Calculated properties

## Y3Al5O12(110) covered by NbSe3(001)
r²SCAN+rVV10 results
minimum distance across the interface d_min: 1.79 angstrom